DFT results

formula  space group  method  result
Li3As  P63/mmc, hexagonal  DFT (r2SCAN)  electron effective mass 0.31 m_e
MoNa4O5  I4, tetragonal  G0W0@r2SCAN (with r2SCAN's spin-orbit coupling added)  calculated least direct gap by G0W0 with spin-orbit coupling 5.41 eV; calculated excess of the least direct gap over the band gap by G0W0 with spin-orbit coupling 0.00 eV
CsGeSiH  P3m1  DFT (r2SCAN)  volume 23.7 Å³/atom
ZrHfCl6  P-31m, trigonal  r2SCAN+D4  magnetic moment 0.00 μB/atom
NbSnSe2  P-6m2, hexagonal  r2SCAN, from the Fermi surface  mean plasma frequency 3.74 eV
WSn3O6  R3, rhombohedral  DFT-PBE  density 5.78 g/cm³; energy above competing phases 194 meV/atom; cohesive energy 5.12 eV/atom
KNaAl2O7B2  C2, monoclinic  DFT (r2SCAN)  magnetic moment 0.00 μB/atom
TcRbO3  Pm-3m, cubic  DFT (r2SCAN)  magnetic moment 0.00 μB/atom
RbSm2CuSe4  Cmcm  DFT (r2SCAN)  density 5.77 g/cm³; energy above competing phases -25 meV/atom
Zr2Te4O11Br2  P-1, triclinic  r2SCAN+rVV10  magnetic moment 0.00 μB/atom
ScNi4H4  I4/m  PBEsol, at 300 K with vibrations  volume at 300 K with vibrations by PBEsol 7.76 Å³ per atom
Hf7O10F8  P21/m, monoclinic  hybrid DFT (HSE06)  formation energy -3.72 eV/atom